Relaxed structures from a DFT study of these cases, among others:
- a parallel bilayer of CdI2-type PbCl2 in AbC AbC stacking; sites lettered from the bottom, anions in capitals
- a parallel bilayer of CdI2-type PbCl2 in AbC BcA stacking; sites lettered from the bottom, anions in capitals
- a parallel bilayer of CdI2-type PbCl2 midway between AbC AbC and AbC BcA stacking; sites lettered from the bottom, anions in capitals
- a parallel bilayer of CdI2-type PbCl2 in AbC CaB stacking; sites lettered from the bottom, anions in capitals
- a parallel bilayer of CdI2-type PbCl2 sliding from AbC AbC to AbC BcA stacking; sites lettered from the bottom, anions in capitals
- a parallel bilayer of CdI2-type PbCl2 with its upper layer shifted 1/6 of the cell's long diagonal from AbC CaB stacking; sites lettered from the bottom, anions in capitals
- a parallel bilayer of CdI2-type PbCl2 with its upper layer shifted 5/12 of the cell's long diagonal from AbC CaB stacking; sites lettered from the bottom, anions in capitals
- a parallel bilayer of CdI2-type PbCl2 with its upper layer shifted 7/12 of the cell's long diagonal from AbC CaB stacking; sites lettered from the bottom, anions in capitals

They can include metastable forms, forms that only their symmetry keeps from distorting, and reference structures, such as a clean host or a free molecule. Many lattices were held, and may come from another functional.

A free-standing sheet (4 Cl and 2 Pb atoms), relaxed in r2SCAN+rVV10:
6
Lattice="3.7253 -2.1508 0 3.7253 2.1508 0 0 0 24" pbc="T T F"
Cl 0 0 7.133
Pb 2.484 0 8.648
Cl 4.967 0 10.161
Cl 4.967 0 13.839
Pb 0 0 15.352
Cl 2.484 0 16.867

A free-standing sheet (4 Cl and 2 Pb atoms), relaxed in r2SCAN+rVV10 with the layers' lateral shift held:
6
Lattice="3.7253 -2.1508 0 3.7253 2.1508 0 0 0 24" pbc="T T F"
Cl 0.001 0 7.298
Pb 2.493 0 8.813
Cl 4.956 0 10.325
Cl 6.22 0 13.675
Pb 1.232 0 15.187
Cl 3.724 0 16.702

A free-standing sheet (4 Cl and 2 Pb atoms), relaxed in r2SCAN+rVV10:
6
Lattice="3.7253 -2.1508 0 3.7253 2.1508 0 0 0 24" pbc="T T F"
Cl 0 0 7.603
Pb 2.484 0 9.117
Cl 4.967 0 10.626
Cl 0 0 13.374
Pb 2.484 0 14.883
Cl 4.967 0 16.397

A free-standing sheet (4 Cl and 2 Pb atoms), relaxed in r2SCAN+rVV10 with the layers' lateral shift held:
6
Lattice="3.7253 -2.1508 0 3.7253 2.1508 0 0 0 24" pbc="T T F"
Cl 0.001 0 7.544
Pb 2.475 0 9.058
Cl 4.975 0 10.568
Cl 0.613 0 13.432
Pb 3.113 0 14.942
Cl 5.587 0 16.456

A free-standing sheet (4 Cl and 2 Pb atoms), relaxed in r2SCAN+rVV10 with the layers' lateral shift held:
6
Lattice="3.7253 -2.1508 0 3.7253 2.1508 0 0 0 24" pbc="T T F"
Cl 0.002 0 7.518
Pb 2.481 0 9.032
Cl 4.968 0 10.539
Cl 1.241 0 13.461
Pb 3.728 0 14.968
Cl 6.207 0 16.482

A free-standing sheet (4 Cl and 2 Pb atoms), relaxed in r2SCAN+rVV10 with the layers' lateral shift held:
6
Lattice="3.7253 -2.1508 0 3.7253 2.1508 0 0 0 24" pbc="T T F"
Cl 0.005 0 7.592
Pb 2.486 0 9.106
Cl 4.96 0 10.608
Cl 1.87 0 13.392
Pb 4.344 0 14.894
Cl 6.825 0 16.408

A free-standing sheet (4 Cl and 2 Pb atoms), relaxed in r2SCAN+rVV10:
6
Lattice="3.7253 -2.1508 0 3.7253 2.1508 0 0 0 24" pbc="T T F"
Cl 0 0 7.681
Pb 2.484 0 9.195
Cl 4.967 0 10.691
Cl 2.484 0 13.309
Pb 4.967 0 14.805
Cl 0 0 16.319

A free-standing sheet (4 Cl and 2 Pb atoms), relaxed in r2SCAN+rVV10 with the layers' lateral shift held:
6
Lattice="3.7253 -2.1508 0 3.7253 2.1508 0 0 0 24" pbc="T T F"
Cl 7.447 0 7.309
Pb 2.475 0 8.823
Cl 4.979 0 10.335
Cl 3.714 0 13.665
Pb 6.217 0 15.177
Cl 1.245 0 16.691

A free-standing sheet (2 Cl and 1 Pb atoms), relaxed in r2SCAN+rVV10:
3
Lattice="3.7253 -2.1508 0 3.7253 2.1508 0 0 0 24" pbc="T T F"
Cl 0 0 10.485
Pb 2.484 0 12
Cl 4.967 0 13.515

A free-standing sheet (4 Cl and 2 Pb atoms), relaxed in rev-vdW-DF2:
6
Lattice="3.7303 -2.1537 0 3.7303 2.1537 0 0 0 24" pbc="T T F"
Cl 0 0 7.112
Pb 2.487 0 8.645
Cl 4.974 0 10.176
Cl 4.974 0 13.824
Pb 0 0 15.355
Cl 2.487 0 16.888

A free-standing sheet (4 Cl and 2 Pb atoms), relaxed in rev-vdW-DF2 with the layers' lateral shift held:
6
Lattice="3.7303 -2.1537 0 3.7303 2.1537 0 0 0 24" pbc="T T F"
Cl 0.002 0 7.275
Pb 2.497 0 8.808
Cl 4.961 0 10.338
Cl 6.229 0 13.662
Pb 1.234 0 15.192
Cl 3.728 0 16.725

A free-standing sheet (4 Cl and 2 Pb atoms), relaxed in rev-vdW-DF2:
6
Lattice="3.7303 -2.1537 0 3.7303 2.1537 0 0 0 24" pbc="T T F"
Cl 0 0 7.582
Pb 2.487 0 9.114
Cl 4.974 0 10.641
Cl 0 0 13.359
Pb 2.487 0 14.886
Cl 4.974 0 16.418

A free-standing sheet (4 Cl and 2 Pb atoms), relaxed in rev-vdW-DF2 with the layers' lateral shift held:
6
Lattice="3.7303 -2.1537 0 3.7303 2.1537 0 0 0 24" pbc="T T F"
Cl 0 0 7.517
Pb 2.478 0 9.049
Cl 4.983 0 10.577
Cl 0.613 0 13.423
Pb 3.117 0 14.951
Cl 5.596 0 16.483

A free-standing sheet (4 Cl and 2 Pb atoms), relaxed in rev-vdW-DF2 with the layers' lateral shift held:
6
Lattice="3.7303 -2.1537 0 3.7303 2.1537 0 0 0 24" pbc="T T F"
Cl 0.001 0 7.487
Pb 2.484 0 9.018
Cl 4.975 0 10.544
Cl 1.242 0 13.456
Pb 3.733 0 14.982
Cl 6.216 0 16.513

A free-standing sheet (4 Cl and 2 Pb atoms), relaxed in rev-vdW-DF2 with the layers' lateral shift held:
6
Lattice="3.7303 -2.1537 0 3.7303 2.1537 0 0 0 24" pbc="T T F"
Cl 0.004 0 7.539
Pb 2.489 0 9.071
Cl 4.967 0 10.593
Cl 1.872 0 13.407
Pb 4.35 0 14.929
Cl 6.835 0 16.461

A free-standing sheet (4 Cl and 2 Pb atoms), relaxed in rev-vdW-DF2:
6
Lattice="3.7303 -2.1537 0 3.7303 2.1537 0 0 0 24" pbc="T T F"
Cl 0 0 7.618
Pb 2.487 0 9.149
Cl 4.974 0 10.668
Cl 2.487 0 13.332
Pb 4.974 0 14.851
Cl 0 0 16.382

A free-standing sheet (4 Cl and 2 Pb atoms), relaxed in rev-vdW-DF2 with the layers' lateral shift held:
6
Lattice="3.7303 -2.1537 0 3.7303 2.1537 0 0 0 24" pbc="T T F"
Cl 7.457 0 7.28
Pb 2.479 0 8.812
Cl 4.986 0 10.341
Cl 3.718 0 13.659
Pb 6.225 0 15.188
Cl 1.247 0 16.72

A free-standing sheet (2 Cl and 1 Pb atoms), relaxed in rev-vdW-DF2:
3
Lattice="3.7303 -2.1537 0 3.7303 2.1537 0 0 0 24" pbc="T T F"
Cl 0 0 10.468
Pb 2.487 0 12
Cl 4.974 0 13.532

A free-standing sheet (4 Cl and 2 Pb atoms), relaxed in optB86b-vdW:
6
Lattice="3.7118 -2.143 0 3.7118 2.143 0 0 0 24" pbc="T T F"
Cl 0 0 7.109
Pb 2.475 0 8.651
Cl 4.949 0 10.191
Cl 4.949 0 13.809
Pb 0 0 15.349
Cl 2.475 0 16.891

A free-standing sheet (4 Cl and 2 Pb atoms), relaxed in optB86b-vdW with the layers' lateral shift held:
6
Lattice="3.7118 -2.143 0 3.7118 2.143 0 0 0 24" pbc="T T F"
Cl 0.003 0 7.269
Pb 2.485 0 8.811
Cl 4.935 0 10.351
Cl 6.2 0 13.649
Pb 1.227 0 15.189
Cl 3.708 0 16.731

A free-standing sheet (4 Cl and 2 Pb atoms), relaxed in optB86b-vdW:
6
Lattice="3.7118 -2.143 0 3.7118 2.143 0 0 0 24" pbc="T T F"
Cl 0 0 7.567
Pb 2.475 0 9.108
Cl 4.949 0 10.644
Cl 0 0 13.356
Pb 2.475 0 14.892
Cl 4.949 0 16.433

A free-standing sheet (4 Cl and 2 Pb atoms), relaxed in optB86b-vdW with the layers' lateral shift held:
6
Lattice="3.7118 -2.143 0 3.7118 2.143 0 0 0 24" pbc="T T F"
Cl 7.423 0 7.505
Pb 2.466 0 9.046
Cl 4.959 0 10.583
Cl 0.609 0 13.417
Pb 3.102 0 14.954
Cl 5.569 0 16.495

A free-standing sheet (4 Cl and 2 Pb atoms), relaxed in optB86b-vdW with the layers' lateral shift held:
6
Lattice="3.7118 -2.143 0 3.7118 2.143 0 0 0 24" pbc="T T F"
Cl 0.001 0 7.471
Pb 2.472 0 9.012
Cl 4.951 0 10.547
Cl 1.236 0 13.453
Pb 3.715 0 14.988
Cl 6.185 0 16.529

A free-standing sheet (4 Cl and 2 Pb atoms), relaxed in optB86b-vdW with the layers' lateral shift held:
6
Lattice="3.7118 -2.143 0 3.7118 2.143 0 0 0 24" pbc="T T F"
Cl 0.004 0 7.523
Pb 2.477 0 9.065
Cl 4.942 0 10.597
Cl 1.862 0 13.403
Pb 4.328 0 14.935
Cl 6.801 0 16.477

A free-standing sheet (4 Cl and 2 Pb atoms), relaxed in optB86b-vdW:
6
Lattice="3.7118 -2.143 0 3.7118 2.143 0 0 0 24" pbc="T T F"
Cl 0 0 7.597
Pb 2.475 0 9.138
Cl 4.949 0 10.666
Cl 2.475 0 13.334
Pb 4.949 0 14.862
Cl 0 0 16.403

A free-standing sheet (4 Cl and 2 Pb atoms), relaxed in optB86b-vdW with the layers' lateral shift held:
6
Lattice="3.7118 -2.143 0 3.7118 2.143 0 0 0 24" pbc="T T F"
Cl 7.419 0 7.273
Pb 2.466 0 8.815
Cl 4.962 0 10.353
Cl 3.698 0 13.647
Pb 6.195 0 15.185
Cl 1.242 0 16.727

A free-standing sheet (2 Cl and 1 Pb atoms), relaxed in optB86b-vdW:
3
Lattice="3.7118 -2.143 0 3.7118 2.143 0 0 0 24" pbc="T T F"
Cl 0 0 10.458
Pb 2.475 0 12
Cl 4.949 0 13.542

A free-standing sheet (4 Cl and 2 Pb atoms), relaxed in LDA:
6
Lattice="3.6554 -2.1104 0 3.6554 2.1104 0 0 0 24" pbc="T T F"
Cl 0 0 7.244
Pb 2.437 0 8.744
Cl 4.874 0 10.247
Cl 4.874 0 13.753
Pb 0 0 15.256
Cl 2.437 0 16.756

A free-standing sheet (4 Cl and 2 Pb atoms), relaxed in LDA with the layers' lateral shift held:
6
Lattice="3.6554 -2.1104 0 3.6554 2.1104 0 0 0 24" pbc="T T F"
Cl 0.001 0 7.397
Pb 2.443 0 8.897
Cl 4.866 0 10.399
Cl 6.1 0 13.601
Pb 1.212 0 15.103
Cl 3.654 0 16.603

A free-standing sheet (4 Cl and 2 Pb atoms), relaxed in LDA:
6
Lattice="3.6554 -2.1104 0 3.6554 2.1104 0 0 0 24" pbc="T T F"
Cl 0 0 7.716
Pb 2.437 0 9.216
Cl 4.874 0 10.72
Cl 0 0 13.28
Pb 2.437 0 14.784
Cl 4.874 0 16.284

A free-standing sheet (4 Cl and 2 Pb atoms), relaxed in LDA with the layers' lateral shift held:
6
Lattice="3.6554 -2.1104 0 3.6554 2.1104 0 0 0 24" pbc="T T F"
Cl 0 0 7.654
Pb 2.43 0 9.154
Cl 4.881 0 10.657
Cl 0.602 0 13.343
Pb 3.054 0 14.846
Cl 5.483 0 16.346

A free-standing sheet (4 Cl and 2 Pb atoms), relaxed in LDA with the layers' lateral shift held:
6
Lattice="3.6554 -2.1104 0 3.6554 2.1104 0 0 0 24" pbc="T T F"
Cl 0.001 0 7.619
Pb 2.435 0 9.12
Cl 4.875 0 10.619
Cl 1.217 0 13.381
Pb 3.658 0 14.88
Cl 6.091 0 16.381

A free-standing sheet (4 Cl and 2 Pb atoms), relaxed in LDA with the layers' lateral shift held:
6
Lattice="3.6554 -2.1104 0 3.6554 2.1104 0 0 0 24" pbc="T T F"
Cl 0.004 0 7.688
Pb 2.439 0 9.188
Cl 4.868 0 10.683
Cl 1.833 0 13.317
Pb 4.263 0 14.812
Cl 6.697 0 16.312

A free-standing sheet (4 Cl and 2 Pb atoms), relaxed in LDA:
6
Lattice="3.6554 -2.1104 0 3.6554 2.1104 0 0 0 24" pbc="T T F"
Cl 0 0 7.782
Pb 2.437 0 9.282
Cl 4.874 0 10.771
Cl 2.437 0 13.229
Pb 4.874 0 14.718
Cl 0 0 16.218

A free-standing sheet (4 Cl and 2 Pb atoms), relaxed in LDA with the layers' lateral shift held:
6
Lattice="3.6554 -2.1104 0 3.6554 2.1104 0 0 0 24" pbc="T T F"
Cl 7.309 0 7.403
Pb 2.432 0 8.903
Cl 4.881 0 10.405
Cl 3.648 0 13.595
Pb 6.097 0 15.097
Cl 1.221 0 16.597

A free-standing sheet (2 Cl and 1 Pb atoms), relaxed in LDA:
3
Lattice="3.6554 -2.1104 0 3.6554 2.1104 0 0 0 24" pbc="T T F"
Cl 0 0 10.5
Pb 2.437 0 12
Cl 4.874 0 13.5

A free-standing sheet (4 Cl and 2 Pb atoms), relaxed in r2SCAN+rVV10 with the layers' lateral shift held:
6
Lattice="3.7253 -2.1508 0 3.7253 2.1508 0 0 0 24" pbc="T T F"
Cl 3.727 2.147 7.412
Pb 2.481 -0.009 8.927
Cl 4.968 0.014 10.437
Cl 1.241 0.524 13.563
Pb 3.728 0.547 15.073
Cl 6.207 0.542 16.588
